Computed values

amorphous InGaZnO4 quenched at 270 K/ps, O atom (bonded to 1 In and 2 Zn at 1.89 to 2.09 Å), no defects, quench #2 | LAK on r2SCAN geometries (remark: such values missed their lab check; a learned potential made the glass) | quadrupole coupling C_Q of ¹⁷O 1.60 MHz